compound  case  method  remark  In 3d BE shift vs. mean In BE of the defect-free film [eV]
non-crystalline InGaZnO4  In atom (with a share of the trapped electrons; neighbours O at 2.20, 2.20, 2.21 and 2.29 Å; nearest metal Zn at 2.64 Å; 1.67 Å from the defect) at an O vacancy (charge 0; the missing O was bonded to 1 In, 1 Ga and 2 Zn; nearest metals In at 1.7 Å, Zn at 1.9 Å, Zn at 2.1 Å, Ga at 2.6 Å and In at 3.3 Å)  LAK ΔSCF on r2SCAN geometries  not checked against measurements; a learned potential made the glass  -0.65